Simulation summary

At the PBE level, AsO₈PSb₂ (C2) (remark: doubtful) shows an electron effective mass of 1.03 m₀. According to GFN1-xTB (tight binding), B₂NP (R3m) has an electron effective mass of 0.70 m₀.